MoZr6 (R-3)
functional: PET-OMat-S (machine-learned potential)
remark: without LO-TO splitting
highest zone-center phonon frequency: 171 cm-1

stannite HgCu2GeS4, -1% isotropic strain within the (100) plane
functional: HSE12+SOC
computed smallest direct gap: 1.585 eV
energy relative to the unstrained cell: 1.040 meV/atom
mean in-plane stress, positive in tension: -0.831 GPa
expt.: unstrained HgCu2GeS4 (high-temperature orthorhombic, Pmn21): band gap 1.6 eV

kesterite CZGeS (I-4), -3% uniaxial deformation along [110]
functional: PET-OMat-S (machine-learned potential)
volume: 18.8 Å³/atom

Hf2ZrVMn2Si4 (Cm), +1.6% uniaxial strain along [010]
functional: PBEsol
remark: doubtful: the average over energy may be far from the value at the Fermi level itself, and can even change the other way
density of states within about 0.2 eV of the Fermi level: 0.730 states/eV per atom

ScCrIr6 (P4/mmm)
functional: SevenNet-l3i5 (machine-learned potential)
remark: without LO-TO splitting
highest zone-center phonon frequency: 266 cm-1

AgBGeSe4 (I-4)
functional: HSE06+BSE
median energy of the optical transitions: 4.788 eV

Zn5HgSe2Te4 (P3m1)
functional: PBEsol
formation energy: -0.40 eV/atom

Cd4Mg4Se7Te (Pmm2)
functional: r2SCAN
computed band gap: 1.78 eV

vacancy-ordered double perovskite Rb2SeBr6, at a pressure of 4 GPa
functional: PBEsol+D3
remark: doubtful
hole mass (harmonic mean over directions): 0.832 m_e

Al2Bi2BaO7 (R32), -1% uniaxial deformation along [0001]
functional: r2SCAN
energy relative to the unstrained cell: 0.525 meV/atom
uniaxial stress, positive in tension: -0.738 GPa

ZnPtVLi (F-43m)
functional: LDA
volume: 12.7 Å³/atom

modified-fluorite ruthenia
functional: r2SCAN+SOC
density of states within about 0.4 eV of the Fermi level: 0.518 states/eV per atom

HfScSrBaO6 (F-43m)
functional: r2SCAN+rVV10
volume: 14.1 Å³/atom

W5MoSrS8 (P1), at a pressure of 10 GPa
functional: PET-MAD-S 1.6 (machine-learned potential)
volume: 17.2 Å³/atom

MoFeMn2O6 (R3)
functional: HSE06
remark: doubtful: the run may have ended in a false, metastable or unconverged electronic or spin state
computed band gap: 0.72 eV

HfFe5 (F-43m)
functional: LDA
volume: 12.0 Å³/atom